Calculated properties

Q: What does HISS give for the (110) surface plane of Al5Ni3Pt2 (space group P4/mmm, #123) (6.3 Å thick)?
A: The DOS within ~0.2 eV of E_F is 0.294 states/eV per atom.

Task: estimate the vdW-DF result for CaRuAsF (space group P4/nmm).
Answer: DOS within ~0.2 eV of E_F 0.238 states/eV per atom

Task: estimate the PBEsol result for the (110) surface plane of AlHf8 (space group I4/mmm, #139) (13.2 Å thick).
Answer: DOS within ~0.2 eV of E_F 1.581 states/eV per atom

Task: estimate the r2SCAN+rVV10 result for the (100) surface plane of RhZnYGe2 (space group I-4m2, #119) (6.0 Å thick) (remark: doubtful).
Answer: DOS within ~0.2 eV of E_F 0.512 states/eV per atom

Task: estimate the PBEsol result for NbSr2O4 (space group I4/mmm, #139).
Answer: DOS within ~0.2 eV of E_F 0.398 states/eV per atom, arithmetic mean of the Voigt and Reuss shear moduli 63.92 GPa, VRH Young's modulus 166.4 GPa, C11 272.3 GPa, C12 51.54 GPa and C13 92.20 GPa

Task: estimate the optPBE-vdW result for the (110) surface of HfTiMoNi (space group P4mm) (6.7 Å film).
Answer: DOS within ~0.2 eV of E_F 1.172 states/eV per atom

Task: estimate the HSE06 result for the (101) surface plane of Zn4CuHf5 (space group P4/mmm, #123) (9.5 Å thick).
Answer: DOS within ~0.2 eV of E_F 0.655 states/eV per atom

Q: What does PBEsol give for Au4Pd4Hf (space group I4/mmm, #139)?
A: The DOS within ~0.2 eV of E_F is 0.245 states/eV per atom.

Task: estimate the PBEsol result for rubidium tetrachlorochromate(II) (space group I4/mmm, #139).
Answer: DOS within ~0.2 eV of E_F 0.126 states/eV per atom, DOS spin polarization near E_F 100 % and largest local magnetic moment (spin contribution) 3.530 μ_B
In experiments on it, the ordered moment is 3.8 μB (K2NiF4 type, for Cr, 4.3 K, neutron scattering).

Q: What does HISS give for a thin film exposing the (110) face of ZnTa8 (~14 Å thick, outermost Ta replaced by Ti)?
A: The DOS within ~0.2 eV of E_F is 0.509 states/eV per atom, the DOS spin polarization near E_F is 15.17 % and the largest local magnetic moment (spin contribution) is 1.554 μ_B.

Task: estimate the LDA result for the (110) surface of Fe4PtNi (space group Pmmm) (8.3 Å film).
Answer: DOS within ~0.2 eV of E_F 1.128 states/eV per atom, DOS spin polarization near E_F -69.52 % and largest local magnetic moment (spin contribution) 2.870 μ_B

Task: estimate the r2SCAN result for Ca2Cu2Si (space group C2/c).
Answer: DOS within ~0.2 eV of E_F 0.311 states/eV per atom